Computed values

| Compound | Symmetry | Case | Method | Remark | Result |
|---|---|---|---|---|---|
| Mo$_{2}$Si$_{3}$C$_{5}$ | R3m | ε_[0001] = -1.5%, uniaxial | HSE | - | DOS within ~0.2 eV of E$_{F}$ 0.215 states/eV per atom; E(ε) − E(0) 3.445 meV per atom; uniaxial stress (tension positive) -6.726 GPa |
| Ba3In2Zn | P4/mmm | - | HISS+SOC | doubtful | DOS within ~0.2 eV of E$_{F}$ 0.659 states/eV per atom |